First-principles data

WC gives Sb substituting for Si (6-fold site) in BaSi4O9 [P-6c2] (1 in 8) (remark: doubtful) a calculated maximum bandgap in the neighbourhood of the Fermi energy of 2.170 eV.
r2SCAN predicts that the TaCrGaC (11-20) surface [P-3m1] (7.5 Å slab) (remark: doubtful) has a nearest-neighbor distance averaged over all atoms of 2.167 Å, a z_max − z_min of the slab's atomic positions of 6.260 Å and a shortest interatomic distance of 1.942 Å.